Calculated properties

Compound & Symmetry & System & Theory & Result \\
\hline
Hg4S3Te & I-42m & I-42m atomic arrangement & DFT (PBEsol) & mass density 7.724 g/cm^3; mean nearest-neighbor separation 2.584 Å; lattice constant a 6.049 Å; c 24.12 Å \\
TiMoC & P3m1 & - & MACE-MPA-0 (machine-learned potential) & lowest ω_opt(Γ) (< 0 if imaginary) 149.8 cm-1 \\